Computed values

1. a stack of MoSe2, MoSe2 and WSe2 (bottom to top) in AbA BcB AbA stacking, sites lettered from the bottom, anions in capitals, strained to a common lattice: r²SCAN+rVV10 (remark: not checked against measurements) projected weight of the lowest-energy conduction band state on layer 2 from the bottom 0.00 %, projected weight of the lowest-energy conduction band state on layer 3 from the bottom 0.00 %